Computed values

crystal & system & method & remark & adsorption energy (negative if bound) [eV] \\
\hline
CH3CH2I adsorbed on Ru(0001) precovered with 1.3 PhEt per nm² & 1.59 nm² cell, PhEt: ethylbenzene & optB88-vdW//rev-vdW-DF2 & the same calculation in rev-vdW-DF2 missed its lab check on clean surfaces & -1.24 \\